Simulation summary

Within r²SCAN, the recoil ejection of H from the surface of H-passivated Si(111) (one H per top Si) with 5.2 per nm² of supplementary H (kick along the outward normal to the H atom, which has 1 H-Si bond to the surface and is outermost, 1.15 nm² cell at 0 K) (remark: Bader's method divides the host's own bonds unreliably) is found to have a mean Bader charge of the Si bonded to it (before the kick) of 1.90 e.